DFT results

Task: estimate the r2SCAN, of the electrons alone, at long wavelengths result for TaO(AsO4) (Cc).
Answer: index of refraction 1.962 and Δn 0.233

Q: What does r2SCAN, of the electrons alone, at long wavelengths give for Ge23 Si4 (Fd-3m, no. 227)?
A: The index of refraction is 3.920 and the Δn is 0.000.

Task: estimate the r2SCAN, of the electrons alone result for Cu2GaAlS4 (I-4).
Answer: index of refraction 2.580 and Δn 0.013

Experimentally, NaCl (Fm-3m) has a refractive index of 1.54 (approximate).
Task: estimate the r2SCAN, of the electrons alone, at long wavelengths result for B2 NaCl.
Answer: index of refraction 1.606 and Δn 0.000

Q: What does r2SCAN, of the electrons alone, at long wavelengths give for LaIO4 (Cc)?
A: The index of refraction is 2.119 and the Δn is 0.079.

As measured, KCdF3 (Pnma) has a refractive index of 1.46 (at 589 nm).
Q: What does r2SCAN, of the electrons alone, at long wavelengths give for KCdF3 (P4/mbm)?
A: The index of refraction is 1.496 and the Δn is 0.009.

Task: estimate the r2SCAN, of the electrons alone, at long wavelengths result for orthorhombic CsAgCl2.
Answer: index of refraction 1.761 and Δn 0.022

Task: estimate the LDA, of the electrons alone result for β-ZnMoO4.
Answer: index of refraction 2.507 and Δn 0.238

Task: estimate the r2SCAN, of the electrons alone, at long wavelengths result for Bi2 S2 Se1 (P3m1, no. 156).
Answer: index of refraction 3.334 and Δn 1.092

Task: estimate the r2SCAN, of the electrons alone, at long wavelengths result for Cl2 K1 Tl1 (Fm-3m, no. 225).
Answer: index of refraction 1.882 and Δn 0.000

Q: What does r2SCAN, of the electrons alone give for sulvanite-type Cu3TaSe4?
A: The index of refraction is 2.562 and the Δn is 0.000.

Q: What does r2SCAN, of the electrons alone, at long wavelengths give for Os1 P1 S1 (P21/c, no. 14)?
A: The index of refraction is 3.890 and the Δn is 0.151.

Q: What does r2SCAN, of the electrons alone, at long wavelengths give for O5 S1 Zr1 (I-4m2, no. 119)?
A: The index of refraction is 1.870 and the Δn is 0.266.

Q: What does r2SCAN, of the electrons alone, at long wavelengths give for AuScS2 (R-3m)?
A: The index of refraction is 2.674 and the Δn is 0.383.

Task: estimate the r2SCAN, of the electrons alone, at long wavelengths result for Se2 Th1 (P-62m, no. 189).
Answer: index of refraction 3.195 and Δn 0.072

Task: estimate the r2SCAN, of the electrons alone, at long wavelengths result for MoTeO6 (Pc).
Answer: index of refraction 2.283 and Δn 0.174

Q: What does r2SCAN, of the electrons alone, at long wavelengths give for As1 Cs1 Hg1 (Cmcm, no. 63)?
A: The index of refraction is 2.456 and the Δn is 0.782.

Task: estimate the r2SCAN, of the electrons alone, at long wavelengths result for I1 Sb1 Se1 (P3m1, no. 156).
Answer: index of refraction 3.181 and Δn 1.102

Task: estimate the r2SCAN, of the electrons alone, at long wavelengths result for Al1 F12 Mg2 Na5 (R3, no. 146).
Answer: index of refraction 1.365 and Δn 0.001

Q: What does PBEsol, of the electrons alone, at long wavelengths give for B3 Be1 La1 O7 (Pc, no. 7)?
A: The index of refraction is 1.941 and the Δn is 0.030.

Q: What does r2SCAN, of the electrons alone, at long wavelengths give for O4 Rh1 Ta1 (I41md, no. 109)?
A: The index of refraction is 2.756 and the Δn is 0.078.

Q: What does r2SCAN, of the electrons alone, at long wavelengths give for Tl2Ni3S4 (Fmmm)?
A: The index of refraction is 3.239 and the Δn is 0.405.

Task: estimate the r2SCAN, of the electrons alone, at long wavelengths result for Ba1 Nb1 O6 Sb1 (Pc, no. 7).
Answer: index of refraction 2.106 and Δn 0.112

Q: What does r2SCAN, of the electrons alone, at long wavelengths give for BaRe2O8 (I4/m)?
A: The index of refraction is 1.527 and the Δn is 0.008.

Q: What does r2SCAN, of the electrons alone, at long wavelengths give for anti-K2NiF4-type Sr4Sb2O?
A: The index of refraction is 2.675 and the Δn is 0.089.

Task: estimate the r2SCAN, of the electrons alone, at long wavelengths result for Na1 S2 Sb1 (R-3m, no. 166).
Answer: index of refraction 2.955 and Δn 0.958

Task: estimate the r2SCAN, of the electrons alone, at long wavelengths result for Bi1 Li1 S2 (I41/amd, no. 141).
Answer: index of refraction 3.925 and Δn 1.380

Task: estimate the r2SCAN, of the electrons alone result for MoO2(OH) (P1).
Answer: index of refraction 2.387 and Δn 0.403

Task: estimate the r2SCAN, of the electrons alone result for Ba1 Br2 Cl4 (I4/mmm, no. 139).
Answer: index of refraction 1.888

Task: estimate the r2SCAN, of the electrons alone, at long wavelengths result for F6 Rb3 Tl1 (I4/mmm, no. 139).
Answer: index of refraction 1.430 and Δn 0.014

Q: What does r2SCAN, of the electrons alone, at long wavelengths give for B1 C4 N4 Tl1 (I-4m2, no. 119)?
A: The index of refraction is 1.571 and the Δn is 0.018.

Task: estimate the r2SCAN, of the electrons alone, at long wavelengths result for C1 Li2 N2 (I4/mmm, no. 139).
Answer: index of refraction 1.742 and Δn 0.444